Computed values

formula  case  functional  remark  result
interstitial O in amorphous In-Zn oxide (In:Zn = 1:1)  at a site where it rests at charge 0 as a peroxide ion, with O bonded to Zn at 2.12 Å, In at 2.19 Å, and O bonded to In at 2.25 Å, In at 2.34 Å, In at 2.55 Å, Fermi level at the conduction band minimum, against ½O2  DD-PBE0  a learned potential made the glass; not checked against measurements, and a related check on crystals missed; a single hole may be bound too weakly; one site in one model; includes a lasting rearrangement of the glass  defect formation energy, q = -1 0.52 eV
near-interfacial oxygen vacancy in the Al2O3/Al0.25Ga0.75N(0001) system  depth 1.7 Å in a-Al2O3 from interface 2 with the N face (000-1) of Al0.25Ga0.75N, site with 3 Al neighbours, E_F = E_V(Al0.25Ga0.75N), referenced to isolated O2 molecules  r²SCAN  one site in one model; the defect moves or rebonds away from this site; not checked against measurements  formation energy (q = 0) 6.47 eV
CNH(ads) on C-precovered Rh(111) with an C areal density of 4.0 × 10^14 cm⁻²  lateral cell area: 1.01 nm²  RPBE//rev-vdW-DF2  the same calculation in rev-vdW-DF2 missed its lab check on clean surfaces  formation energy relative to CH4(g), NH3(g) and H2(g) 2.36 eV; ΔΔE_ads vs. clean surface (positive = weaker binding) 0.27 eV
C2(ads) on F-precovered Ru(0001) with an F areal density of 11.8 × 10^14 cm⁻²  lateral cell area: 1.02 nm²  r2SCAN+rVV10//rev-vdW-DF2  the same calculation in rev-vdW-DF2 missed its lab check on clean surfaces; the layer rearranges into a higher form than its reference, and a lower one may exist  ΔE_form (ref. CH4(g) and H2(g)) 5.38 eV; ΔΔE_ads vs. clean surface (positive = weaker binding) 2.25 eV